Calculated properties

Crystal	Symmetry	Theory	Result
Li$_2$SiO$_3$	C2/m, monoclinic	HSE	magnetization M 0.0 μB per atom
La3Mg4Ag2	P-6	GGA-PBE	magnetization M 0.0 μB per atom
monoclinic wolframite NbScO$_4$	-	r²SCAN	energy released on reacting with solid Si 1.46 eV per Si atom; mass of Si taken up in step 1 relative to initial sample mass 7.0 %
Ba4Fe3ZrO12	Im-3	r²SCAN+U	mass per unit volume 6.34 g/cm^3
Er2O2Se	P-3m1	GGA-PBE	mass per unit volume 8.72 g/cm^3; signed distance to the hull of all other phases (positive above) -74 meV atom⁻¹
TaOs6Ir3	R3m	r²SCAN	V/N 14 Å³/atom
LuBeAlC2	P3m1	r²SCAN	mass per unit volume 7.04 g/cm^3; cohesive energy of the solid 5.89 eV/atom
Ir$_2$EuGeAs	I4mm, tetragonal	r²SCAN	formation enthalpy -0.7 eV/atom